First-principles data

a W vacancy near the interface of amorphous HfO2 on monolayer WS2, 3.1 Å into the monolayer WS2 from interface 2, at a site bonded to 6 S by r2SCAN+rVV10 (remark: one site in one model; the carrier is trapped on other atoms nearby; not converged with the cell's size; the same calculation in HSE06 missed its lab check) → trap energy above the valence band of 1L WS2, +2/+1 transition 0.52 eV, trap energy above the valence band of 1L WS2, +1/-1 transition 0.36 eV